Simulation summary

Calculations on W5Pt (Cmmm) with r²SCAN yield a volume of 15.8 Å³/atom. With r²SCAN, we obtain for Zr4FeNi (I422) a volume of 18.6 Å³/atom. Calculations on HfGe (Fm-3m) with MS2 yield a volume of 19.3 Å³/atom. Calculations on cubic K2SiH6 with PET-OMAD-S (machine-learned potential) yield a volume of 12.5 Å³/atom. Calculations on K2NaAs (F-43m) with mBEEF yield a volume of 28.6 Å³/atom. Calculations on Rb4IBr3F4 (Amm2) with HSE06 yield a volume of 28.6 Å³/atom. With GFN1-xTB (tight binding), we obtain for Si3GeSn2 (Imm2) a volume of 25.4 Å³/atom. With r²SCAN+D4, we obtain for In7PAs6 (R3m) a volume of 27.8 Å³/atom. With r²SCAN, we obtain for InGaAl2Sb2As2 (Cm) (+3.6% uniaxial strain along [010]) a volume of 27.7 Å³/atom. Calculations on BiSAt (P21/m) (+4.5% uniaxial strain along [100]) with PET-MAD-S 1.6+D3(BJ) (machine-learned potential) yield a volume of 36.0 Å³/atom. With HSE06+D3(BJ), we obtain for TiSn2Se6 (P-31m) a volume of 23.6 Å³/atom. With LDA, we obtain for ZrPdAg (P4/nmm) a volume of 17.2 Å³/atom.